- α-cristobalite SiO2(101) with 4.9 single silanols per nm², band of the C-C stretch of CH bonded to two C and Hf (mixed with the bend of CH bonded to two C and Hf; the 2nd highest in wavenumber of 3 such; 6 modes per cell) at the reacting site after the step O-H* + Hf(MeCp)2Me(OMe) → O-Hf(MeCp)2(OMe)* + CH4, 1.6 nm² cell: rev-vdW-DF2 (remark: not checked against measurements; the product may have lower forms) IR intensity per cell with the field normal to the surface 3.1 km/mol
- H–Si(100)(2×1) with one Si–H bond per dimer atom, band of the Si-H stretch of SiH bonded to three Si (2 modes per cell) at the reacting site after the step Si-H* + RuCp2 → Si-Ru(C5H5)* + CpH, 1.2 nm² surface cell: PBEsol (remark: not checked against measurements; the product may have lower forms; rough, from few k-points) in-plane IR intensity per cell (x + y) 150 km/mol